formula  system  functional  remark  result
H-phase WTe₂ monolayer supported on a polar α-In₂Se₃-like Ga₂S₃ monolayer  1×1 on 1×1 cells, the polar layer strained to fit, the polar layer's dipole towards H-WTe2, which lies on its fourfold side  rev-vdW-DF2  not checked against measurements; sensitive to the choice of valence shells  Eb 19.66 meV/Å²; vertical separation between the closest atomic planes of neighboring layers 3.290 Å
5-layer stack of H-MoTe2 in AbA BcB AbA BcB AbA stacking  sites lettered from the bottom, anions in capitals  rev-vdW-DF2  not checked against measurements; sensitive to the choice of valence shells  interlayer E_bind (per interface) 22.83 meV/Å²
single-layer SnSe₂ stacked on polar single-layer In₂Te₃ with the α-In₂Se₃ structure  2×2 on √3×√3 cells, rotated by 30°, the polar layer strained to fit, the polar layer's dipole away from SnSe2, which lies on its sixfold side  rev-vdW-DF2  not checked against measurements; sensitive to the choice of valence shells  Eb 14.04 meV/Å²; vertical separation between the closest atomic planes of neighboring layers 3.320 Å
bilayer of GaSe-type Ga2SSe (Se-Ga-Ga-S from the bottom) on GaS sliding from AbbA BccB to AbbA CaaC stacking  sites lettered from the bottom, anions in capitals, strained to a common lattice  DFT (LDA)  not checked against measurements; the LDA lacks long-range dispersion  interlayer binding energy (in AbbA CaaC stacking) 8.72 meV/Å²